Ti₄AgZn (P4/mmm, tetragonal) by HSE06 (remark: doubtful: it includes the strain energy of another functional's geometry) => energy of formation -0.11 eV per atom
Sr₄CdS₅ (I4/mmm, tetragonal) by HSE06 => energy of formation -1.96 eV per atom
Cs₂KInCl₄ (P2/m, monoclinic) by r²SCAN => energy of formation -1.90 eV per atom
In3Ga2P2Sb3 (C2) by LDA (remark: doubtful: it includes the strain energy of another functional's geometry) => energy of formation -0.15 eV per atom